DFT results

I3ClF12 (Cm) | rev-vdW-DF2 | formation energy from the elements -1.3 eV per atom
(100) monoclinic Ru2GeSi surface (#4), slab thickness = 19.2 Å | r²SCAN | γ_surf 1.9 J/m²